DFT results

[GGA-PBE] WTiO₄ (Cmmm), (010) in-plane biaxial strain of -1%: cell length a = 6.618 Å, lattice parameter b = 6.954 Å, length of lattice vector c = 2.846 Å, calculated density = 7.497 g/cm³, ⟨dNN⟩ = 1.980 Å, minimum first-shell coordination distance d_min of W = 1.956 Å
[GGA-PBEsol] HfTa3CN3 (Amm2): electronic density of states near the Fermi level (within about 0.2 eV) = 0.289 states/eV per atom
[optB88-vdW] germanium selenide (GeSe), 2D slab, in-plane uniaxial ε = -0.8%, ⊥ shortest lattice translation (remark: doubtful): ionisation energy = 6.3 eV
[GGA-PBEsol] LiIn₇ (P-6m2): mean atomic volume = 24 Å^3/atom